Task: estimate the r2SCAN result for the (001) face of tetragonal Al<sub>3</sub>AuLa (I4mm, tetragonal) (outermost layer half a layer of La, subsurface Al).
Answer: vacuum work function 2.70 eV

Task: estimate the HSE06 result for the (101) surface of Cd2SnSiAs4 (I-4) (ending in Cd over As and Sn, from the bulk band edges).
Answer: EA 4.16 eV

Task: estimate the r2SCAN result for the (001) surface of Y4GeSi3 (Pmm2) (ending in Y over Ge).
Answer: vacuum work function 2.39 eV

Task: estimate the r2SCAN result for the (F<sub>O</sub> + V<sub>In</sub>) complex in bixbyite In<sub>2</sub>O<sub>3</sub> (Ia-3, cubic) (remark: the host may rearrange around F_O–v_In(+2); the host may rearrange around F_O–v_In(+1)).
Answer: (2+/+) double donor level above the valence band -0.03 eV

Q: What does r²SCAN with HSE06 band edges give for Ag on Ga's site in Ag2GaAlS4 (I-4) (remark: further charges may be stable)?
A: The unpaired electron count at charge 0 is 2, the unpaired electron count at charge -1 is 1 and the unpaired electron count at charge -2 is 0.00.

Q: What does HSE06 give for the (110) face of cubic BeTe (F-43m, cubic) (outermost layer BeTe, subsurface BeTe, from the bulk band edges)?
A: The EA is 2.98 eV.

Q: What does r²SCAN+rVV10 with HSE06 band edges give for F on Se's site in SiSeS (P21/c)?
A: The 0–0 transition energy for electron capture starting from charge state +1 is 2.12 eV, the Franck–Condon shift for electron capture at charge +1 is 1.58 eV, the mean phonon energy ħω for electron capture at q = +1 is 14 meV, the HR factor S, lower limit (e⁻ capture, charge state +1) is 115.2 and the classical electron capture barrier ΔE<sub>b</sub> (initial charge +1) is 0.05 eV.

Task: estimate the r2SCAN result for the (0001) face of hexagonal SnTi<sub>2</sub> (P6<sub>3</sub>/mmc, hexagonal) (outermost layer half a layer of Ti, subsurface TiSn).
Answer: vacuum work function 3.51 eV